First-principles data

AsH3 adsorbed on Mo(110), with half a layer of O in threefold hollows (2×1), coverage 0.89 per nm², intact by RPBE (remark: at best metastable, as a reacted form is lower in r2SCAN+rVV10) → minimum As-Mo distance between adsorbate As and surface Mo 2.72 Å